MEAM (force field) run on B2 CoAl (Pm-3m), +3.6% shear strain between [110] and [001] finished: lowest q = 0 optical phonon frequency ν_opt (minus sign if imaginary) = 270.6 cm^-1
PET-OMat-S (machine-learned potential) run on VTaNb (No. 156) finished: lowest q = 0 optical phonon frequency ν_opt (minus sign if imaginary) = 99.52 cm^-1
MACE-MPA-0 (machine-learned potential) run on SrCuAgSnSSe3 (No. 1) finished: lowest q = 0 optical phonon frequency ν_opt (minus sign if imaginary) = 27.06 cm^-1
r2SCAN meta-GGA run on HgSnBiP (No. 24) finished: lowest q = 0 optical phonon frequency ν_opt (minus sign if imaginary) = 12.06 cm^-1
PET-OMAD-S (machine-learned potential) run on infinite-layer SrCuO2 (No. 123), +1.6% (001) biaxial strain, out-of-plane dimension fixed finished: lowest q = 0 optical phonon frequency ν_opt (minus sign if imaginary) = 139.1 cm^-1
DFT (PBEsol) run on CuBC4N4 (P-43m), -1.6% biaxial strain in the (001) plane finished: lowest q = 0 optical phonon frequency ν_opt (minus sign if imaginary) = 86.12 cm^-1, mean electronic dielectric constant ε∞ = 3.278, static refractive index n(0) averaged over directions = 1.810, linear birefringence (e-ray index minus o-ray index) = 0.034
DFT (PBEsol) run on MoB (I41/amd), +0.8% biaxial strain in the (100) plane finished: lowest q = 0 optical phonon frequency ν_opt (minus sign if imaginary) = 159.5 cm^-1
SG4 run on MoPt2-type VPt2 (Immm) finished: lowest q = 0 optical phonon frequency ν_opt (minus sign if imaginary) = 111.6 cm^-1